YHfZrTi [Cm, no. 8]
functional: AM05
formation enthalpy: 0.15 eV/atom

FeCoNi2 [Pmmm, no. 47]
functional: DFT-PBEsol
formation enthalpy: -0.03 eV/atom

Hf2CN [R-3m, no. 166]
functional: DFT-PBEsol
formation enthalpy: -1.57 eV/atom

Ca2Pd2In [C2/c]
functional: DFT (LDA)
formation enthalpy: -0.77 eV/atom

RuCuAl4 [I422, no. 97]
functional: DFT-PBE
formation enthalpy: -0.32 eV/atom

Sn2SSe [R-3m]
functional: MS2
remark: doubtful: it includes the strain energy of another functional's geometry
formation enthalpy: -0.39 eV/atom

Na2Zn2S3 [P21/c, no. 14]
functional: DFT-PBEsol
formation enthalpy: -0.90 eV/atom

Ba4BiP [Cmcm, no. 63]
functional: MACE-MPA-0 (machine-learned potential)
formation enthalpy: -0.72 eV/atom

Na3LiS4 [P-6m2, no. 187]
functional: PET-OMAD-S (machine-learned potential)
formation enthalpy: -0.86 eV/atom

TiW [Cmmm, no. 65]
functional: r2SCAN+SOC
remark: doubtful: it includes the strain energy of another functional's geometry
formation enthalpy: 0.02 eV/atom

PbGe2 [P-6m2, no. 187]
functional: DFT-PBE
formation enthalpy: 0.24 eV/atom

ScAl3O6 [R3, no. 146]
functional: DFT-r2SCAN
remark: doubtful: it includes the strain energy of another functional's geometry
formation enthalpy: -3.45 eV/atom

Mg2SnBr6 [C2/m, no. 12], sheet, thickness 1 layer
functional: PET-OMat-S+D3(BJ) (machine-learned potential)
formation enthalpy: -1.47 eV/atom

WMo [Cmmm, no. 65]
functional: DFT-PBE
formation enthalpy: 0.00 eV/atom

tantalum digermanide [P6222, no. 180]
functional: r2SCAN+rVV10
remark: doubtful: it includes the strain energy of another functional's geometry
formation enthalpy: -0.22 eV/atom

B2 cobalt aluminide [Pm-3m, no. 221]
functional: PBE+D2
remark: doubtful: it includes the strain energy of another functional's geometry
formation enthalpy: -0.58 eV/atom
observed: formation enthalpy -108 kJ/mol, or -0.559 eV/atom

HfTi2N2O [I4mm, no. 107]
functional: SevenNet-0 (machine-learned potential)
formation enthalpy: -1.99 eV/atom

InGaAl4N6 [Cm]
functional: PET-MAD-S 1.6 (machine-learned potential)
formation enthalpy: -1.19 eV/atom

ZrGa3 [I4/mmm, no. 139]
functional: DFT-PBEsol
remark: doubtful: it includes the strain energy of another functional's geometry
formation enthalpy: -0.53 eV/atom

Zr4PtZn [C2/m]
functional: DFT-PBEsol
formation enthalpy: -0.46 eV/atom

GeSb2Se4 [R3m, no. 160], sheet, thickness 1 layer
functional: PET-MAD-S 1.6 (machine-learned potential)
remark: doubtful: it includes the strain energy of another functional's geometry
formation enthalpy: -0.20 eV/atom

WSSe [C2/m, no. 12], sheet, thickness 1 layer
functional: rev-vdW-DF2
formation enthalpy: -0.70 eV/atom

Ba2ZnTeO6 [Fm-3m]
functional: DFT-PBEsol
formation enthalpy: -2.08 eV/atom

Sr3CaSi8 [C222, no. 21]
functional: PET-OMAD-S (machine-learned potential)
formation enthalpy: -0.42 eV/atom